DFT results

reduced-density amorphous InGaZnO4 (ρ = 4.75 g cm⁻³), Ga atom (bonded to 4 O; 3.68 Å from the defect) at an O vacancy (charge +2; the missing O was bonded to 3 In; nearest metals In at 2.2 Å, In at 2.3 Å, In at 2.6 Å, Ga at 3.3 Å and Zn at 3.7 Å) by r²SCAN (remark: such values missed their lab check; a learned potential made the glass; includes a lasting rearrangement of the glass) → quadrupole coupling C_Q of ⁷¹Ga 12.7 MHz, field-gradient asymmetry η 0.55